* KMg4PAs2 (P4/mmm), at 2 GPa: GLLB-SC hole mass (harmonic mean over directions) 0.657 m_e
* CoV₃P₄ (#6): PET-OMat-S (machine-learned potential) bulk modulus 159 GPa
* ErSc₂Ga₄ (#139): PBEsol volume 19.5 Å³/atom
* SrO (#194), +1% biaxial strain in the (11-20) plane: r²SCAN hole mass (harmonic mean over directions) 0.848 m_e, median energy of the optical transitions 8.898 eV, energy relative to the unstrained cell 1.856 meV/atom, mean in-plane stress, positive in tension 1.938 GPa
* Sb2AsTe (C2/m): PBEsol density of states within about 0.4 eV of the Fermi level 0.558 states/eV per atom, energy relative to the R-3m order 29.44 meV/atom
* BaIrSnO₆ (#149): SevenNet-l3i5 (machine-learned potential) lowest optical phonon at the zone centre (negative if imaginary) 80.92 cm⁻¹
* Cd₄Be₃S₆Se (#160): HSE06 computed band gap 2.47 eV
* MgVF₆ (#123), P4/mmm order with 33% unlike pairs: r²SCAN (remark: doubtful) spin polarisation near the Fermi level 61.57 %
* ZrMoS₂Te₂ (#187), on the lattice of TiMoS2Te2: LDA computed band gap 0.00 eV
* Bi₂Sb₄SeTe₈ (#8), +2.4% biaxial strain in the (001) plane: LDA (remark: doubtful: the gap is so narrow that the bands may be crossed or inverted) computed band gap 0.13 eV
* BaCu₂O₂ (#141): PBEsol electron effective mass 0.34 m_e
* CaSn₂Zn₃O₆ (#99): HSE06+D3(BJ) (remark: doubtful) computed smallest direct gap 1.857 eV
* KCuH₃ (#139), on the lattice of KAuH3: vdW-DF2 shear modulus (Hill average) 7.81 GPa, Young's modulus (Hill average) 18.17 GPa, elastic constant C11 17.11 GPa, elastic constant C12 4.32 GPa, elastic constant C13 3.01 GPa
* WPBi (#139): HSE06 (remark: doubtful: it includes the strain energy of another functional's geometry) formation energy 0.00 eV/atom
* LiIn₂Se₃I (#8): PBEsol volume 29.4 Å³/atom
* CsHg (Pm-3m): HSE06 (remark: doubtful) energy relative to the P-1 structure 77.91 meV/atom
* IrGe (#186): SCAN (remark: doubtful: it includes the strain energy of another functional's geometry) energy relative to the Pnma structure 564.6 meV/atom
* Ca4Bi2O (I4/mmm): AM05 computed smallest direct gap 1.157 eV
* ScAl₆GaAs₈ (#156): r²SCAN (remark: doubtful: the cell is unstable against strain in DFT) shear modulus (Hill average) 25.33 GPa, Young's modulus (Hill average) 68.09 GPa, elastic constant C11 128.1 GPa, elastic constant C12 48.03 GPa, elastic constant C13 37.77 GPa, elastic constant C33 151.8 GPa
* Mg₄Se₂I₃Br (#8): HSE06+D3(BJ) computed band gap 3.40 eV
* TiHf2S2Se4 (P3m1), at 0.5 GPa: r2SCAN+rVV10 shear modulus (Hill average) 27.65 GPa, Young's modulus (Hill average) 67.62 GPa, elastic constant C11 134.5 GPa, elastic constant C12 28.80 GPa, elastic constant C13 11.97 GPa
* Co₆NiTa₂Ti₂ (#156): vdW-DF-C09 density of states within about 0.4 eV of the Fermi level 0.935 states/eV per atom
* Ag₂BiAsSe₄ (#74): HSE06 (remark: doubtful) computed band gap 0.30 eV
* Sb2Ga2SSe5 (Cm), +0.75% uniaxial strain along [001]: r2SCAN+D3(BJ) energy relative to the unstrained cell 0.254 meV/atom, uniaxial stress, positive in tension 0.495 GPa
* Ti₅Ga (#65), on the lattice of Ti5Sn: HSE06 computed band gap 0.00 eV
* CuGaC₄N₄ (#215): HSE06 volume 20.2 Å³/atom
* Ba₂Sr₂Zn (#139), +2.25% uniaxial strain along [100], other dimensions held: LDA density of states within about 0.2 eV of the Fermi level 1.237 states/eV per atom
* Sb₃AsN₁₂ (#160): r2SCAN+rVV10 formation energy 1.05 eV/atom
* NbPdSi (#62): PET-OMAD-S (machine-learned potential) volume 14.8 Å³/atom
* In₅Sb₃S (#193): r²SCAN density 6.673 g/cm³, mean distance to the nearest neighbour 2.973 Å, lattice constant a 8.663 Å, lattice constant c 7.439 Å, mean distance from the In site to its first shell of neighbours 3.204 Å
* KNaBeGeCl₆ (#146), -1% biaxial strain in the (0001) plane: PBEsol electron effective mass 1.15 m_e
* InGaAlTe₄ (#81), P-4 order with 67% unlike pairs: r²SCAN density of states within about 0.4 eV of the Fermi level 0.305 states/eV per atom